At the WC level, ScGeO [P4/nmm, tetragonal] shows a calculated E_g of 0.0 eV.

At the DFT-HSE06 level, AgZn2AlSe4(100) [I-42m, tetragonal] (film 8.6 angstroms in thickness) shows a surface energy per unit area of 0.6 J m⁻².

According to DFT-PBEsol, BaInP [P4/nmm, tetragonal] has an average DOS within approximately ±0.4 eV of the Fermi level of 0.328 states/eV per atom.

At the PBEsol+DMFT level, TiV5S6 [P-31m, trigonal] shows a maximum long-time d-shell magnetic moment in the paramagnetic phase of 0.613 μB, a max. instantaneous d moment of 2.007 μB and a quasiparticle mass enhancement factor m*/m_b of 1.597.

At the DFT (LDA) level, ordered BaMg0.5Cd0.5 [P4/mmm, tetragonal] (remark: doubtful: it includes the strain energy of another functional's geometry) shows a heat of formation of -0.2 eV/atom.

At the DFT-r2SCAN level, CuAsSe2(100) [Pna2_1, orthorhombic] (film 7.6 angstroms in thickness) shows a valence band maximum below the vacuum level of 5.2 eV.

According to DFT-HSE06, Nb_Ga (site 2 of 2) in beta-Ga2Se3 (sublattice concentration 1/12) has an a-axis lattice constant of 6.773 Å, a unit-cell edge length b of 11.93 Å, a length of lattice vector c of 6.736 Å, an avg. dopant–NN distance (4 neighbors) of 2.530 Å and a per-atom volume change ΔV/V_0 of 1.669 %.

At the DFT-r2SCAN level, Zr2VN2(110) [C2/m, monoclinic] (film 8.2 angstroms in thickness) shows a surface energy per unit area of 2.7 J m⁻².